Relaxed structures from a DFT study of interstitial H in amorphous In-Si-Zn oxide (In:Si:Zn = 3:1:2)

They can include metastable forms and reference structures, such as a clean host or a free molecule. Learned potentials proposed many of the starting structures, and made any amorphous part.

A periodic cell (HIn30O85Si10Zn20, charge +1), relaxed in r2SCAN:
146
Lattice="12.1842 0 0 0 12.1842 0 0 0 12.1842" pbc="T T T"
O 9.287 4.025 0.032
O 4.339 10.523 0.007
Si 9.55 2.417 0.122
In 11.274 10.53 0.242
O 1.358 7.442 0.483
O 9.177 10.846 0.602
Si 2.852 10.944 0.573
O 2.976 0.385 0.719
In 7.894 5.653 0.66
O 9.137 7.74 0.795
In 1.912 3.827 0.853
O 0.202 0.061 1.043
O 3.827 2.951 0.993
O 5.902 6.53 1.029
In 11.406 7.352 1.039
Zn 4.849 4.682 1.099
O 0.175 4.88 1.194
O 3.709 8.004 1.218
In 5.91 11.291 1.293
O 3.027 5.519 1.538
O 9.122 1.84 1.578
Si 2.425 7.037 1.65
O 6.17 1.532 1.691
O 6.123 9.093 1.711
In 8.269 9.313 1.826
Si 5.215 7.754 1.85
O 11.623 9.305 1.934
O 2.421 10.385 2.061
Zn 9.204 12.181 2.233
Zn 11.878 1.564 2.295
O 8.509 5.187 2.522
In 3.368 1.32 2.624
O 1.605 2.57 2.6
O 5.943 4.079 2.692
O 7.554 11.242 2.728
Zn 9.111 3.41 2.933
In 0.537 10.894 2.878
Si 6.061 2.484 3.016
O 11.069 6.616 2.998
O 4.738 11.673 3.009
Zn 11.805 4.803 3.057
O 1.817 7.351 3.122
O 11.005 3.027 3.153
O 10.942 12.033 3.221
O 4.88 7.258 3.392
O 8.543 8.445 3.623
Zn 3.419 10.543 3.784
O 4.812 2.084 3.929
O 7.491 2.371 3.881
O 2.112 0.093 4.071
Zn 2.058 3.814 4.072
In 9.078 6.447 4.074
In 5.585 5.393 4.214
In 11.95 7.955 4.312
Zn 6.267 11.551 4.25
O 3.502 5.071 4.75
In 3.158 7.26 4.825
O 0.153 10.014 4.843
O 9.393 4.447 4.915
O 0.435 4.507 4.89
Zn 11.306 2.902 5.088
O 7.107 6.471 5.057
O 9.56 1.359 5.172
O 3.143 9.378 5.21
Si 8.012 1.676 5.294
In 10.818 11.767 5.317
O 2.529 2.374 5.438
In 7.905 9.132 5.407
Si 1.746 0.94 5.454
O 0.133 1.251 5.455
O 10.279 7.488 5.522
O 6.07 10.145 5.593
O 6.981 0.515 5.67
O 1.238 7.405 5.802
O 9.185 10.634 5.954
O 5.628 4.397 6.349
Si 9.036 4.107 6.424
O 7.901 2.868 6.48
H 6.32 3.718 6.48
Zn 0.923 5.589 6.451
In 3.652 3.71 6.56
In 1.273 9.389 6.636
O 1.966 0.11 6.818
O 4.475 7.347 6.758
In 4.58 9.475 6.885
O 10.412 3.409 7.024
In 6.585 6.482 7.057
O 8.476 5.299 7.333
Zn 10.109 7.89 7.339
O 7.812 8.222 7.295
Zn 6.479 11.935 7.424
O 11.131 11.845 7.472
O 2.523 5.112 7.618
Zn 9.219 11.448 7.671
Zn 0.29 0.994 7.83
O 11.814 5.462 7.881
O 11.827 8.91 7.92
O 5.691 1.489 7.953
O 2.818 9.796 7.952
Si 11.362 3.956 8.277
O 3.388 2.546 8.396
O 0.379 2.867 8.383
O 5.794 10.426 8.468
Zn 7.565 2.13 8.552
Zn 2.529 11.543 8.623
O 8.03 0.325 8.712
In 3.614 6.715 8.775
Zn 7.475 9.388 8.781
Si 4.526 1.575 9.04
O 5.823 6.288 8.958
O 9.886 7.128 9.086
In 11.461 10.507 9.247
O 9.258 10.2 9.266
O 7.368 3.738 9.408
O 0.878 12.089 9.449
In 2.072 3.892 9.466
In 8.77 5.3 9.45
O 1.775 7.58 9.452
O 3.962 0.166 9.628
O 10.395 3.988 9.579
In 12.025 6.919 9.609
In 5.649 4.544 10.183
O 3.68 5.05 10.228
O 4.341 8.194 10.262
O 5.035 2.304 10.449
O 0.714 5.07 10.409
Zn 5.242 10.833 10.38
Zn 6.122 7.606 10.627
O 7.325 9.132 10.712
In 8.602 11.669 10.758
O 10.805 11.883 10.814
O 7.751 6.393 10.9
In 9.271 8.16 10.874
O 11.297 9.06 10.92
In 0.359 0.906 11.235
O 8.604 1.638 11.228
O 1.763 2.517 11.214
In 2.51 8.473 11.162
O 10.828 6.497 11.421
O 6.555 12.002 11.541
In 11.329 4.473 11.579
Zn 3.527 1.757 11.656
O 1.783 10.369 11.676
In 6.639 2.013 11.901
O 11.166 2.336 12.039
O 6.378 4.103 12.11

A periodic cell (HIn30O85Si10Zn20, charge +1), relaxed in HSE06:
146
Lattice="12.1842 0 0 0 12.1842 0 0 0 12.1842" pbc="T T T"
O 4.361 10.532 0.021
Si 9.556 2.416 0.115
O 9.293 4.022 0.05
In 11.225 10.548 0.223
O 1.368 7.433 0.498
O 9.148 10.84 0.6
Si 2.866 10.931 0.576
O 2.972 0.37 0.725
In 7.884 5.633 0.668
O 9.149 7.745 0.809
In 1.917 3.796 0.875
O 0.179 0.052 1.025
O 3.826 2.931 0.999
O 5.911 6.514 1.045
Zn 4.848 4.666 1.103
In 11.412 7.377 1.055
O 0.191 4.845 1.189
O 3.72 7.987 1.235
In 5.924 11.273 1.297
O 3.027 5.502 1.527
O 9.164 1.83 1.573
O 6.199 1.538 1.679
Si 2.437 7.02 1.656
O 6.132 9.073 1.708
In 8.267 9.296 1.836
Si 5.225 7.735 1.861
O 11.607 9.327 1.888
O 2.41 10.384 2.061
Zn 9.197 12.172 2.221
Zn 11.882 1.551 2.327
O 8.532 5.197 2.52
In 3.374 1.301 2.622
O 1.623 2.553 2.613
O 5.941 4.076 2.701
O 7.551 11.226 2.728
Zn 9.125 3.413 2.924
In 0.52 10.864 2.854
Si 6.07 2.481 3.002
O 11.081 6.638 3.001
O 4.744 11.66 2.996
Zn 11.804 4.816 3.051
O 1.833 7.327 3.126
O 11.013 3.037 3.155
O 10.954 12.02 3.223
O 4.893 7.243 3.401
O 8.487 8.438 3.646
Zn 3.404 10.549 3.784
O 4.824 2.063 3.902
O 7.5 2.378 3.866
O 2.137 0.093 4.088
Zn 2.065 3.806 4.087
In 9.056 6.455 4.084
In 5.569 5.371 4.226
Zn 6.259 11.57 4.251
In 11.948 7.929 4.351
O 3.505 5.082 4.767
In 3.165 7.261 4.819
O 0.171 9.987 4.819
O 0.447 4.519 4.884
O 9.416 4.466 4.928
Zn 11.309 2.929 5.092
O 7.1 6.403 5.068
O 9.563 1.377 5.172
O 3.169 9.36 5.207
Si 8.018 1.696 5.283
In 10.833 11.793 5.311
O 0.146 1.267 5.419
O 2.549 2.379 5.445
In 7.918 9.187 5.418
Si 1.754 0.954 5.452
O 10.267 7.491 5.521
O 6.08 10.191 5.641
O 6.989 0.54 5.659
O 1.251 7.402 5.803
O 9.2 10.674 5.94
Si 9.038 4.122 6.427
O 5.606 4.382 6.358
O 7.898 2.889 6.463
H 6.307 3.718 6.475
Zn 0.935 5.582 6.459
In 3.647 3.711 6.58
In 1.275 9.377 6.626
O 1.954 0.153 6.832
O 4.48 7.356 6.785
In 4.58 9.47 6.892
O 10.402 3.423 7.043
In 6.583 6.497 7.054
O 8.469 5.305 7.34
Zn 10.123 7.895 7.347
O 7.805 8.234 7.27
Zn 6.457 11.933 7.41
O 11.14 11.872 7.453
O 2.525 5.106 7.628
Zn 9.231 11.514 7.657
Zn 0.299 1.006 7.84
O 5.657 1.482 7.942
O 11.811 5.468 7.875
O 11.827 8.948 7.898
O 2.81 9.816 7.92
Si 11.354 3.972 8.292
O 3.378 2.554 8.411
O 0.364 2.879 8.395
Zn 7.527 2.145 8.508
O 5.783 10.419 8.482
Zn 2.504 11.544 8.628
O 8.002 0.345 8.693
In 3.614 6.699 8.786
Zn 7.488 9.402 8.771
Si 4.511 1.577 9.042
O 5.841 6.277 8.955
O 9.898 7.123 9.099
O 9.245 10.254 9.233
In 11.433 10.517 9.235
O 7.36 3.736 9.405
In 8.754 5.297 9.442
In 2.065 3.887 9.478
O 1.763 7.565 9.458
O 0.853 12.082 9.465
O 3.942 0.173 9.626
O 10.386 4.019 9.587
In 12.025 6.893 9.614
In 5.652 4.537 10.175
O 3.689 5.026 10.202
O 4.319 8.122 10.284
O 5.036 2.287 10.45
O 0.686 5.048 10.385
Zn 5.24 10.89 10.38
Zn 6.131 7.602 10.614
O 7.369 9.084 10.688
In 8.598 11.687 10.738
O 10.781 11.897 10.806
O 7.774 6.365 10.916
In 9.281 8.128 10.895
O 11.258 9.092 10.905
In 0.342 0.908 11.236
O 8.59 1.645 11.238
O 1.755 2.512 11.225
In 2.501 8.445 11.165
O 10.868 6.516 11.445
O 6.566 11.997 11.544
In 11.326 4.484 11.593
Zn 3.515 1.746 11.658
O 1.828 10.344 11.665
In 6.637 2.013 11.894
O 11.16 2.346 11.995
O 6.368 4.096 12.098

A periodic cell (HIn30O85Si10Zn20, charge -1), relaxed in r2SCAN:
146
Lattice="12.1842 0 0 0 12.1842 0 0 0 12.1842" pbc="T T T"
O 4.216 10.411 0.042
O 9.288 4.068 0.076
O 6.325 4.183 0.067
Si 9.548 2.458 0.165
In 11.332 10.559 0.225
O 1.675 7.624 0.64
O 9.213 10.852 0.6
Si 2.757 10.963 0.558
O 2.985 0.391 0.721
In 7.912 5.712 0.782
O 9.143 7.704 0.859
In 1.958 3.906 0.965
O 0.206 0.102 1.057
O 3.819 2.983 1.104
In 11.594 7.373 1.108
O 0.222 4.978 1.238
In 5.914 11.267 1.194
Zn 4.889 4.687 1.332
Si 5.306 7.791 1.288
O 6.269 9.095 1.427
O 9.149 1.853 1.617
O 6.181 1.54 1.672
O 3.125 5.604 1.674
O 6.075 6.466 1.83
Si 2.552 7.117 1.911
In 8.354 9.328 1.875
O 11.651 9.333 1.911
O 2.334 10.397 2.038
O 3.907 8.094 2.146
Zn 9.195 12.181 2.22
Zn 11.888 1.566 2.334
O 1.576 2.553 2.62
O 8.581 5.135 2.59
In 3.301 1.181 2.698
O 7.541 11.244 2.696
O 5.891 3.984 2.9
O 4.708 11.471 2.914
Zn 9.079 3.352 3.016
O 11.072 6.625 3.027
In 0.534 10.897 2.96
Si 6.041 2.381 3.069
Zn 11.764 4.803 3.092
O 10.994 3.024 3.191
O 10.924 12.02 3.246
O 1.713 7.271 3.288
Zn 3.651 9.953 3.464
O 8.763 8.519 3.675
O 4.835 1.808 3.947
O 7.487 2.267 3.908
O 1.955 0.134 4.065
In 9.078 6.444 4.112
H 4.724 7.069 4.125
Zn 1.955 3.728 4.16
Zn 6.215 11.502 4.207
In 5.586 5.452 4.305
In 11.938 7.876 4.425
O 3.341 4.946 4.761
O 0.067 9.969 4.881
O 9.303 4.407 4.992
O 0.329 4.486 4.95
In 3.089 7.109 5.047
Zn 11.217 2.902 5.147
O 7.148 6.682 5.064
O 3.096 9.284 5.138
O 9.526 1.309 5.218
Si 7.974 1.621 5.348
O 5.957 9.919 5.31
In 10.749 11.715 5.331
In 7.837 9.031 5.415
Si 1.68 0.948 5.476
O 0.067 1.284 5.536
O 2.53 2.336 5.508
O 10.308 7.343 5.623
O 6.943 0.438 5.678
O 1.189 7.378 5.958
O 9.108 10.588 5.995
O 5.608 4.625 6.294
O 7.889 2.782 6.547
Si 8.952 4.062 6.5
Zn 0.87 5.515 6.51
In 3.758 3.745 6.566
In 1.232 9.431 6.625
O 1.88 0.076 6.814
In 4.555 9.516 6.819
O 4.421 7.395 6.865
O 10.357 3.416 7.106
In 6.53 6.411 7.084
O 7.833 8.153 7.335
O 8.402 5.238 7.439
Zn 10.041 7.83 7.41
O 11.104 11.827 7.469
Zn 6.493 12.084 7.487
O 2.502 5.114 7.623
Zn 9.162 11.52 7.663
Zn 0.227 1.028 7.817
O 11.766 5.485 7.941
O 2.781 9.874 7.858
O 5.651 1.588 8
O 11.831 8.871 7.996
Si 11.313 3.984 8.345
O 5.892 10.476 8.254
O 3.332 2.554 8.427
O 0.324 2.886 8.447
Zn 7.48 2.267 8.536
Zn 2.481 11.582 8.611
O 8.048 0.463 8.732
In 3.578 6.766 8.735
Zn 7.521 9.411 8.736
Si 4.482 1.613 9.088
O 5.783 6.41 9.051
O 9.87 7.107 9.186
O 9.251 10.295 9.232
In 11.428 10.539 9.25
O 0.849 12.159 9.449
In 2.057 3.928 9.475
O 3.97 0.149 9.582
O 7.297 3.747 9.626
In 8.72 5.301 9.555
In 12.066 7.028 9.646
O 1.868 7.616 9.611
O 10.359 4.009 9.656
O 4.393 8.825 9.814
O 3.648 5.12 10.203
Zn 5.082 10.681 10.189
In 5.63 4.732 10.349
O 0.693 5.115 10.402
O 4.958 2.338 10.511
Zn 6.008 7.824 10.526
O 7.39 9.174 10.666
In 8.572 11.694 10.759
O 10.797 11.931 10.826
O 11.251 9.096 10.901
O 7.709 6.395 11.007
In 9.258 8.142 10.964
In 0.345 0.966 11.245
In 2.832 8.536 11.209
O 8.592 1.664 11.293
O 1.748 2.592 11.282
O 10.946 6.577 11.512
O 6.5 12.018 11.483
In 11.346 4.525 11.62
O 1.71 10.394 11.643
Zn 3.505 1.841 11.748
In 6.616 2.075 11.88
O 4.737 7.43 12.001
O 11.164 2.393 12.069

A periodic cell (HIn30O85Si10Zn20, charge -1), relaxed in HSE06:
146
Lattice="12.1842 0 0 0 12.1842 0 0 0 12.1842" pbc="T T T"
O 4.282 10.468 0.019
O 9.322 4.086 0.11
O 6.331 4.175 0.05
Si 9.567 2.475 0.162
In 11.273 10.584 0.229
Si 2.803 10.957 0.54
O 9.191 10.852 0.614
O 2.978 0.388 0.726
O 1.675 7.608 0.658
In 7.924 5.714 0.787
O 9.156 7.72 0.859
O 0.196 0.087 1.036
In 1.972 3.881 1
O 3.828 2.986 1.115
In 11.592 7.405 1.119
O 0.25 4.947 1.238
In 5.945 11.279 1.192
Zn 4.91 4.691 1.34
Si 5.306 7.797 1.271
O 6.266 9.099 1.417
O 9.163 1.849 1.6
O 6.193 1.566 1.681
O 3.133 5.595 1.678
O 6.09 6.47 1.76
Si 2.563 7.102 1.919
In 8.337 9.319 1.874
O 11.663 9.356 1.886
O 2.355 10.396 2.017
O 3.919 8.081 2.152
Zn 9.194 12.182 2.219
Zn 11.905 1.554 2.357
O 1.598 2.529 2.638
O 8.595 5.147 2.594
In 3.311 1.149 2.705
O 7.546 11.236 2.703
O 5.881 3.997 2.93
In 0.551 10.88 2.943
O 4.721 11.469 2.902
Zn 9.086 3.354 3.003
O 11.084 6.645 3.022
Si 6.036 2.393 3.073
Zn 11.761 4.812 3.083
O 10.997 3.028 3.181
O 10.949 12.009 3.246
O 1.731 7.258 3.296
Zn 3.672 9.931 3.436
O 8.686 8.492 3.672
O 4.832 1.808 3.937
O 7.484 2.279 3.909
O 1.963 0.122 4.074
In 9.054 6.444 4.125
H 4.729 7.012 4.099
Zn 1.961 3.708 4.185
Zn 6.218 11.506 4.208
In 5.554 5.395 4.387
In 11.945 7.859 4.438
O 3.332 4.939 4.81
O 0.338 4.491 4.94
O 0.089 9.947 4.866
O 9.342 4.414 5.005
In 3.097 7.104 5.041
Zn 11.214 2.924 5.139
O 7.132 6.612 5.086
O 3.126 9.258 5.117
O 9.519 1.309 5.211
Si 7.972 1.63 5.344
O 5.976 9.929 5.328
In 10.761 11.73 5.324
In 7.855 9.064 5.426
Si 1.672 0.949 5.473
O 0.065 1.294 5.502
O 2.538 2.324 5.525
O 10.294 7.367 5.606
O 6.942 0.453 5.682
O 1.196 7.373 5.954
O 9.121 10.613 5.983
O 5.575 4.608 6.365
O 7.893 2.8 6.531
Si 8.969 4.069 6.506
Zn 0.877 5.505 6.515
In 3.732 3.733 6.609
In 1.22 9.409 6.625
O 1.848 0.105 6.825
In 4.551 9.498 6.794
O 4.418 7.387 6.871
O 10.353 3.412 7.132
In 6.537 6.409 7.099
O 7.837 8.162 7.32
O 8.412 5.243 7.439
Zn 10.044 7.832 7.409
O 11.104 11.843 7.458
Zn 6.463 12.088 7.495
O 2.491 5.103 7.646
Zn 9.168 11.571 7.65
Zn 0.225 1.035 7.827
O 2.779 9.899 7.807
O 11.752 5.483 7.928
O 5.614 1.59 7.992
O 11.822 8.903 7.989
O 5.865 10.461 8.245
Si 11.312 3.99 8.366
Zn 7.44 2.29 8.499
O 3.318 2.551 8.46
O 0.316 2.888 8.463
Zn 2.448 11.585 8.603
O 8.02 0.488 8.71
In 3.577 6.756 8.734
Zn 7.521 9.428 8.728
Si 4.47 1.603 9.101
O 5.792 6.402 9.058
O 9.886 7.107 9.194
O 9.223 10.352 9.225
In 11.394 10.55 9.252
In 2.056 3.924 9.499
In 8.72 5.299 9.548
O 0.821 12.145 9.47
O 3.956 0.135 9.567
O 7.285 3.769 9.594
In 12.056 6.997 9.636
O 1.845 7.581 9.601
O 10.356 4.031 9.671
O 4.337 8.768 9.796
Zn 4.976 10.623 10.135
O 3.659 5.114 10.187
In 5.63 4.716 10.341
O 0.658 5.091 10.366
O 4.966 2.307 10.521
Zn 5.989 7.813 10.521
O 7.395 9.12 10.637
In 8.578 11.755 10.744
O 10.774 11.955 10.829
O 11.207 9.139 10.904
O 7.754 6.375 11.016
In 9.256 8.128 10.97
In 2.793 8.487 11.204
In 0.336 0.973 11.25
O 8.608 1.721 11.274
O 1.75 2.591 11.297
O 10.993 6.601 11.528
O 6.582 12.075 11.539
In 11.357 4.543 11.641
O 1.794 10.359 11.614
Zn 3.508 1.846 11.766
In 6.637 2.079 11.895
O 4.703 7.465 11.996
O 11.176 2.408 12.058

A periodic cell (HIn30O85Si10Zn20, charge +1), relaxed in r2SCAN:
146
Lattice="12.1842 0 0 0 12.1842 0 0 0 12.1842" pbc="T T T"
O 9.315 4.086 0.089
O 4.384 10.475 0.063
Si 9.512 2.464 0.161
O 9.096 10.419 0.221
In 11.219 10.591 0.224
O 1.378 7.396 0.484
In 7.948 5.695 0.648
Si 2.892 10.909 0.587
O 2.997 0.347 0.733
O 9.134 7.655 0.745
In 2.001 3.757 0.811
O 5.908 6.604 0.847
O 3.903 2.885 0.856
O 0.193 0.088 1.01
In 11.409 7.394 0.955
Zn 4.868 4.681 1.094
O 0.25 4.796 1.053
O 3.726 8.002 1.211
In 5.968 11.275 1.317
O 3.062 5.492 1.521
O 9.102 1.902 1.633
Si 2.462 7.011 1.642
O 6.187 9.091 1.744
O 6.171 1.559 1.82
Si 5.25 7.761 1.808
In 8.355 9.311 1.832
O 11.604 9.328 1.866
O 2.446 10.37 2.082
Zn 11.937 1.564 2.341
In 3.402 1.299 2.599
O 1.664 2.58 2.584
O 8.439 5.215 2.559
O 5.902 4.143 2.685
O 7.656 11.261 2.724
Zn 9.152 0.326 2.819
In 0.558 10.858 2.849
Zn 11.876 4.784 2.929
O 11.127 6.593 2.902
Zn 9.145 3.472 3.009
O 4.788 11.678 3.026
Si 6.001 2.566 3.085
O 1.853 7.341 3.11
O 11.056 3.032 3.213
O 11.044 12.021 3.244
O 4.947 7.217 3.329
O 8.765 8.506 3.614
Zn 3.433 10.596 3.812
O 4.709 2.192 3.949
O 7.381 2.508 4.004
Zn 2.162 3.843 4.044
O 2.145 0.14 4.093
In 9.149 6.452 4.062
In 5.717 5.423 4.28
In 12.021 7.879 4.283
Zn 6.318 11.505 4.255
O 3.548 5.121 4.684
O 9.332 1.056 4.776
O 0.535 4.637 4.785
In 3.208 7.259 4.802
O 0.166 9.976 4.818
O 9.363 4.42 4.903
O 7.181 6.724 5.033
Zn 11.541 3.074 5.155
O 3.162 9.387 5.199
Si 7.937 1.646 5.296
In 10.831 11.681 5.327
In 7.832 8.99 5.358
Si 1.752 1 5.471
O 0.115 1.275 5.459
O 2.493 2.456 5.505
O 10.388 7.386 5.509
O 6.08 10.112 5.592
O 6.879 0.519 5.702
O 1.301 7.434 5.799
O 9.217 10.45 5.977
O 5.754 4.563 6.285
Si 9.165 4.062 6.442
Zn 0.939 5.622 6.445
In 3.827 3.818 6.471
O 8.187 2.686 6.564
In 1.277 9.41 6.615
O 1.947 0.139 6.824
O 4.463 7.382 6.781
In 4.544 9.492 6.886
O 10.611 3.513 6.985
In 6.528 6.441 7.035
O 8.492 5.255 7.298
Zn 10.07 7.932 7.268
O 7.785 8.156 7.306
Zn 6.454 11.846 7.437
O 11.063 11.849 7.456
O 2.546 5.13 7.576
O 11.693 5.636 7.746
Zn 9.173 11.289 7.663
Zn 0.218 1.03 7.785
O 11.828 8.927 7.926
O 5.748 1.371 8.011
O 2.78 9.838 7.971
H 6.871 4.085 8.147
O 3.594 2.71 8.334
O 0.424 2.873 8.309
Si 11.513 4.124 8.429
Zn 7.632 2.024 8.499
O 5.731 10.369 8.469
Zn 2.516 11.602 8.643
O 8.075 0.241 8.726
In 3.577 6.704 8.74
Zn 7.42 9.314 8.753
Si 4.571 1.619 9.044
O 7.161 3.801 9.037
O 5.726 6.207 8.993
O 9.809 7.298 9.083
O 9.197 10.125 9.344
In 11.439 10.542 9.252
In 2.114 3.834 9.374
In 8.815 5.447 9.371
O 0.808 12.101 9.43
O 10.232 3.968 9.483
In 11.944 7.073 9.464
O 1.761 7.487 9.488
O 3.775 0.383 9.718
O 0.346 4.805 9.851
In 5.501 4.516 10.261
O 3.53 5.091 10.319
O 4.327 8.255 10.289
O 5.125 2.357 10.432
Zn 5.281 10.148 10.475
Zn 6.059 7.413 10.746
O 7.066 9.085 10.66
In 8.548 11.739 10.761
O 10.735 11.938 10.804
O 7.772 6.374 10.855
In 9.214 8.377 10.897
O 11.37 9.094 10.899
In 0.303 0.947 11.202
O 8.533 1.753 11.245
O 1.751 2.528 11.159
In 2.443 8.454 11.157
O 10.95 6.507 11.324
Zn 3.484 1.598 11.525
In 11.309 4.473 11.504
O 1.827 10.363 11.677
O 6.593 12.05 11.653
In 6.562 1.991 12.023
O 11.114 2.356 12.012
O 6.424 4.118 12.079

A periodic cell (HIn30O85Si10Zn20, charge +1), relaxed in HSE06:
146
Lattice="12.1842 0 0 0 12.1842 0 0 0 12.1842" pbc="T T T"
O 9.321 4.085 0.092
O 4.397 10.479 0.078
Si 9.52 2.465 0.152
O 9.071 10.418 0.212
In 11.176 10.607 0.203
O 1.381 7.391 0.505
In 7.949 5.688 0.642
Si 2.901 10.9 0.596
O 2.995 0.336 0.744
O 9.136 7.663 0.726
In 2.003 3.735 0.821
O 5.916 6.601 0.845
O 3.897 2.873 0.857
O 0.164 0.079 0.992
In 11.404 7.412 0.963
Zn 4.871 4.666 1.098
O 0.26 4.76 1.05
O 3.73 7.987 1.217
In 5.977 11.269 1.318
O 3.059 5.479 1.516
O 9.142 1.898 1.626
Si 2.469 6.996 1.651
O 6.189 9.08 1.739
O 6.195 1.582 1.812
Si 5.256 7.75 1.808
In 8.345 9.297 1.822
O 11.575 9.345 1.825
O 2.43 10.376 2.09
Zn 11.954 1.559 2.379
O 8.474 5.229 2.54
In 3.409 1.292 2.598
O 1.678 2.57 2.593
O 5.912 4.157 2.699
O 7.661 11.25 2.714
Zn 9.153 0.325 2.814
In 0.532 10.821 2.822
Zn 11.879 4.794 2.924
O 11.137 6.613 2.902
Zn 9.156 3.478 3.004
O 4.798 11.674 3.016
Si 6.009 2.576 3.077
O 1.864 7.326 3.115
O 11.062 3.043 3.224
O 4.952 7.206 3.326
O 11.065 12.016 3.258
O 8.716 8.496 3.61
Zn 3.418 10.618 3.818
O 4.713 2.196 3.923
O 7.388 2.511 3.996
O 2.182 0.156 4.12
Zn 2.174 3.843 4.056
In 9.125 6.458 4.064
In 5.704 5.42 4.295
In 12.017 7.852 4.312
Zn 6.322 11.504 4.253
O 3.553 5.139 4.704
O 9.33 1.05 4.765
O 0.548 4.649 4.783
In 3.212 7.265 4.793
O 0.177 9.95 4.801
O 9.355 4.438 4.908
O 7.165 6.709 5.04
Zn 11.55 3.092 5.162
O 3.185 9.371 5.189
Si 7.943 1.65 5.283
In 10.84 11.686 5.325
O 0.135 1.291 5.445
In 7.845 9.007 5.368
Si 1.769 1.025 5.478
O 2.516 2.477 5.516
O 10.365 7.397 5.501
O 6.094 10.126 5.618
O 6.883 0.531 5.694
O 1.307 7.431 5.795
O 9.223 10.467 5.967
O 5.737 4.574 6.297
Si 9.165 4.072 6.443
In 3.823 3.84 6.495
Zn 0.951 5.618 6.456
O 8.199 2.687 6.55
In 1.273 9.389 6.608
O 1.952 0.197 6.848
O 4.461 7.386 6.807
In 4.542 9.482 6.879
O 10.611 3.54 6.988
In 6.518 6.447 7.037
O 8.479 5.249 7.306
Zn 10.079 7.924 7.278
O 7.785 8.151 7.294
Zn 6.428 11.836 7.426
O 11.074 11.854 7.439
O 2.548 5.135 7.593
Zn 9.188 11.314 7.659
Zn 0.231 1.037 7.785
O 11.705 5.65 7.762
O 11.834 8.94 7.924
O 2.769 9.86 7.928
O 5.712 1.354 8
H 6.869 4.096 8.139
O 0.417 2.887 8.312
O 3.604 2.74 8.355
Si 11.515 4.14 8.442
Zn 7.594 2.017 8.454
O 5.715 10.348 8.464
Zn 2.495 11.605 8.645
O 8.047 0.235 8.713
Zn 7.417 9.319 8.74
In 3.579 6.695 8.76
Si 4.557 1.622 9.047
O 7.148 3.795 9.021
O 5.728 6.194 8.998
O 9.819 7.294 9.1
In 11.425 10.546 9.246
O 9.186 10.136 9.332
In 2.106 3.834 9.387
In 8.813 5.45 9.363
O 0.784 12.092 9.444
O 10.231 3.991 9.485
In 11.95 7.073 9.478
O 1.763 7.484 9.507
O 3.744 0.403 9.717
O 0.341 4.799 9.859
In 5.498 4.489 10.244
O 3.54 5.075 10.306
O 4.317 8.229 10.309
O 5.135 2.339 10.432
Zn 5.274 10.089 10.478
O 7.072 9.055 10.644
Zn 6.069 7.385 10.749
In 8.535 11.748 10.75
O 10.71 11.944 10.791
O 7.789 6.351 10.856
In 9.211 8.387 10.89
O 11.345 9.117 10.886
In 0.283 0.948 11.202
O 1.742 2.52 11.165
In 2.445 8.431 11.18
O 8.527 1.755 11.253
O 10.993 6.518 11.342
Zn 3.471 1.583 11.524
In 11.308 4.483 11.513
O 1.861 10.338 11.679
O 6.611 12.058 11.676
In 6.569 1.992 12.02
O 11.109 2.366 11.969
O 6.411 4.114 12.064
